First-principles data

| formula | system | method | remark | result |
|---|---|---|---|---|
| a-InGaO (In:Ga = 1:2) | O atom (bonded to 3 Ga at 1.85 to 1.91 Å), pristine, quenched model 4 | HSE06 on r2SCAN geometries | such values missed their lab check; a learned potential made the glass | NQCC C_Q for ¹⁷O 5.61 MHz |
| a-InZnO (In:Zn = 2:1) | O atom (bonded to 4 In at 2.18 to 2.26 Å), pristine, quenched model 4 | HSE06 on r2SCAN geometries | such values missed their lab check; a learned potential made the glass | NQCC C_Q for ¹⁷O 2.14 MHz |
| a-In–Ga–Zn–O with cation ratio In:Ga:Zn = 3:2:1 | O atom (bonded to 1 In, 1 Ga and 1 Zn; 3.18 Å from the defect) at interstitial H (charge -1; as a hydroxyl; nearest metals Ga at 2.6 Å, In at 2.7 Å, In at 2.8 Å, In at 3.0 Å and In at 3.4 Å) | LAK on r2SCAN geometries | such values missed their lab check; a learned potential made the glass; it may ionize in a larger cell; metals trap two of the electrons, and in HSE06 such forms are almost never as stable as charge +1 | NQCC C_Q for ¹⁷O 4.39 MHz |
| amorphous In-Ga-Zn oxide (In:Ga:Zn = 4:1:1) | O atom (bonded to 3 In and 1 Zn at 2.08 to 2.43 Å), defect-free, quenched sample 7 | r2SCAN | such values missed their lab check; a learned potential made the glass | NQCC C_Q for ¹⁷O -3.97 MHz; η (EFG) 0.71 |
| a-InGaO (In:Ga = 1:5) | O atom (bonded to 3 Ga at 1.86 to 1.93 Å), pristine, quenched model 3 | r2SCAN | such values missed their lab check; a learned potential made the glass | NQCC C_Q for ¹⁷O 6.20 MHz; η (EFG) 0.12 |
| a-InGaO (In:Ga = 1:1) | O atom (bonded to 1 In and 2 Ga at 1.84 to 2.05 Å), pristine, quenched model 8 | r2SCAN | such values missed their lab check; a learned potential made the glass | NQCC C_Q for ¹⁷O 5.30 MHz; η (EFG) 0.22 |
| amorphous In-Zn oxide (In:Zn = 1:5) | O atom (neighbours Zn at 1.89 Å (which has 3 O), Zn at 1.95 Å (4 O), Zn at 1.98 Å (4 O), Zn at 2.03 Å (4 O); 3.03 Å from the defect) at an O vacancy with one H 2.6 Å away (charge +1; as H on metal; the missing O was bonded to 1 In and 3 Zn; the metals nearest to the vacant site are Zn at 2.4 Å, Zn at 2.6 Å, Zn at 2.7 Å, In at 2.9 Å and Zn at 3.1 Å) | r2SCAN | such values missed their lab check; a learned potential made the glass; includes a lasting rearrangement of the glass | NQCC C_Q for ¹⁷O 3.41 MHz; η (EFG) 0.61 |
| a-GaZnO (Ga:Zn = 5:1) | O atom (bonded to 3 Ga; 3.43 Å from the defect) at an O vacancy (charge +2; the missing O was bonded to 2 Ga and 1 Zn; nearest metals Ga at 2.1 Å, Ga at 2.5 Å, Zn at 2.6 Å, Ga at 2.9 Å and Ga at 3.3 Å) | LAK on r2SCAN geometries | such values missed their lab check; a learned potential made the glass; includes a lasting rearrangement of the glass | NQCC C_Q for ¹⁷O 5.15 MHz |
| a-In–Ga–Zn–O with cation ratio In:Ga:Zn = 2:3:1 | O atom (bonded to 1 In, 2 Ga and 1 Zn; 3.40 Å from the defect) at interstitial H (charge +1; as a hydroxyl; nearest metals Ga at 2.6 Å, Ga at 2.6 Å, In at 2.7 Å, Zn at 2.8 Å and Ga at 2.8 Å) | HSE06 on r2SCAN geometries | such values missed their lab check; a learned potential made the glass; includes a lasting rearrangement of the glass | NQCC C_Q for ¹⁷O 2.30 MHz |
| amorphous Ga-Zn oxide (Ga:Zn = 2:1) | O atom (bonded to 2 Ga and 1 Zn; 3.73 Å from the defect) at an O vacancy (charge 0; the missing O was bonded to 3 Ga; nearest metals Ga at 1.6 Å, Ga at 1.7 Å, Zn at 3.4 Å, Zn at 3.4 Å and Ga at 3.5 Å) | LAK on r2SCAN geometries | such values missed their lab check; a learned potential made the glass; includes a lasting rearrangement of the glass | NQCC C_Q for ¹⁷O 4.33 MHz |
| a-InZnO (In:Zn = 5:1) | O atom (bonded to 3 In and 1 Zn; 3.75 Å from the defect) at an O vacancy (charge 0; the missing O was bonded to 3 In and 1 Zn; nearest metals In at 2.0 Å, In at 2.2 Å, In at 2.5 Å, Zn at 3.3 Å and In at 3.5 Å) | r2SCAN | such values missed their lab check; a learned potential made the glass; it may ionize in a larger cell | NQCC C_Q for ¹⁷O 2.52 MHz; η (EFG) 0.57 |
| a-GaZnO (Ga:Zn = 1:5) | O atom (bonded to 4 Zn; 3.74 Å from the defect) at interstitial H (charge +1; as a hydroxyl; nearest metals Zn at 2.3 Å, Zn at 2.5 Å, Zn at 2.5 Å, Zn at 2.6 Å and Zn at 2.7 Å) | LAK on r2SCAN geometries | such values missed their lab check; a learned potential made the glass | NQCC C_Q for ¹⁷O 1.63 MHz |